Crystal  Symmetry  Theory  Lowest optical phonon at the zone centre (negative if imaginary) [cm⁻¹]
BaRhPO6  P312  DFT-PBEsol  93.06